Crystal & Space group & Case & Theory & Remark & Result & experiment \\
\hline
Hf₄PdGa & I422, tetragonal & - & DFT (PBEsol) & - & volume per atom 19.1 Å3/atom & - \\
CdZn₃S₂Se₂ & Amm2, orthorhombic & - & DFT (PBEsol) & doubtful & average electronic part of the relative permittivity 6.897; lattice thermal conductivity at room temperature, averaged over x, y and z 8.187 W/mK; directionally averaged lattice thermal conductivity at room temperature without isotope scattering 8.445 W/mK; orientationally averaged refractive index in the long-wavelength limit 2.626 & - \\
Mg₆IrRh₂Cu₃ & C2/m, monoclinic & external pressure of 12 GPa & rMS-RPBEl & - & volume per atom 13.8 Å3/atom & - \\
ZnAl2SnSb4 & I-42m & - & DFT (PBEsol) & doubtful & CBM effective mass 0.12 m0 & - \\
Nb₄InC₂P & P6̄m2, hexagonal & - & DFT (PBEsol) & - & enthalpy of formation -0.72 eV atom⁻¹ & - \\
RbVI₃ & P6₃/mmc, hexagonal & - & hybrid DFT (HSE06) & not the ground state & largest atomic spin magnetic moment 2.814 Bohr magnetons & ordered moment 1.4 μB (for V, extrapolated to 0 K) \\
Ag₂GaBO₄ & I4̄, tetragonal & +1.5% (001) biaxial strain, out-of-plane dimension fixed & DFT (r2SCAN) & - & lowest ω_opt(Γ) (< 0 if imaginary) 66.91 cm^-1 & - \\
CsPb2F5 & I4/mmm & +0.8% uniaxial strain along [100] & r²SCAN+rVV10+SOC & - & volume per atom 18.6 Å3/atom & - \\
LiBaOH & P4/nmm, tetragonal & - & DFT (PBEsol) & - & bulk modulus B 57 GPa & - \\
Ag₂TiInO₄ & C2/m, monoclinic & - & HISS & not the ground state & volume per atom 13.8 Å3/atom & - \\
Ti₃NbIn₂ & P4/mmm, tetragonal & external pressure of 10 GPa & r²SCAN+SOC & - & D(E) averaged from about 0.2 eV below to about 0.2 eV above EF 0.613 states/eV per atom & - \\
TiIrGe & P6̄m2, hexagonal & - & SevenNet-0 (machine-learned potential) & - & lowest ω_opt(Γ) (< 0 if imaginary) 61.77 cm^-1 & - \\